{"formula": "MgHfZn2", "sg": "No. 225", "case": "Au dopant on a Zn site (Au_Zn), 1 in 16", "xc": "r2SCAN+SOC", "ΔE_sub [eV]": -1.1}
{"formula": "D022 NbAl3", "sg": "No. 139", "case": "Sn dopant on an Al site (Sn_Al) (site 2 of 2), 1 in 27", "xc": "MACE-MPA-0 (machine-learned potential)", "ΔE_sub [eV]": 1.0}
{"formula": "Sc2AsTe", "sg": "No. 166", "case": "Cl dopant on a Te site (Cl_Te), 1 in 7", "xc": "MS-PBEl", "remark": "doubtful: it includes the strain energy of another functional's geometry", "ΔE_sub [eV]": 0.1}
{"formula": "φ-AgIn2", "case": "Ta dopant on an Ag site (Ta_Ag), 1 in 8", "xc": "PET-OMat-S (machine-learned potential)", "ΔE_sub [eV]": 1.1}